Simulation summary

The reaction GeH3C4H9(g) → GeH2C4H9* + H* (dissociative adsorption) at the two atoms of one dimer (bare Ge and bare Ge) on clean Ge(001)-2×1 (2.56 nm² cell) was studied in r²SCAN+rVV10, where its Ge-Ge internuclear distance across the new bond in the optimized product structure equals 2.42 angstrom and its H-Ge bond length of the newly formed bond in the product equals 1.54 angstrom.